DFT results

YInCO (P63mc)
functional: r2SCAN
hole mass (harmonic mean over directions): 0.532 m_e
median energy of the optical transitions: 5.126 eV

ScB2N3 (P63/m)
functional: r²SCAN+SOC
hole mass (harmonic mean over directions): 1.104 m_e

Li₂SiF₆ (P321)
functional: PBEsol
remark: doubtful
hole mass (harmonic mean over directions): 4.620 m_e

Ba₃PbO₅ (P4̄3m)
functional: OFR2
remark: doubtful
hole mass (harmonic mean over directions): 1.165 m_e

C₆H₁₂P₂O₈ (P1̄)
functional: rVV10
remark: doubtful
hole mass (harmonic mean over directions): 3.012 m_e

C₆H₁₂N₂PdS₄ (P1̄), 1.5 GPa
functional: rVV10
hole mass (harmonic mean over directions): 2.268 m_e

Ca₄Mg₂As₂BiSb (Cm), -0.5% strain applied along the [001] axis
functional: r2SCAN
hole mass (harmonic mean over directions): 0.483 m_e

C₂H₈ClNOGe (P1̄), 4.5 GPa
functional: LDA
hole mass (harmonic mean over directions): 1.964 m_e

CsRbSn₂O₃ (R3̄m), +2.4% [11̄00]/[0001] shear strain
functional: MS2
hole mass (harmonic mean over directions): 0.254 m_e

C₁₀H₈Br₂F₂N₂Pd (P1̄)
functional: rVV10
remark: doubtful
hole mass (harmonic mean over directions): 3.289 m_e

Sc₃Ga₂Al₃P₈ (Cmm2)
functional: r2SCAN
hole mass (harmonic mean over directions): 1.413 m_e

K₃NaNb₄O₁₂ (Im3̄m), biaxial ε∥ = -2.4%, (111) plane
functional: PBEsol
remark: doubtful
hole mass (harmonic mean over directions): 1.470 m_e